First-principles data

r2SCAN predicts that rhombohedral Co$_3$CuNb$_2$ (R-3m, no. 166) (+2% biaxial strain in the (10-10) plane) has a unit-cell parameter c of 11.69 angstrom, a D$_{calc}$ of 9.078 g/cm3, a mean nearest-neighbour (NN) spacing of 2.510 angstrom, a d$_{min}$(Nb–first shell) of 2.763 angstrom, a distance from niobium to the furthest atom in its first coordination sphere of 2.954 angstrom and a (10-10) out-of-plane strain of -1.417 %.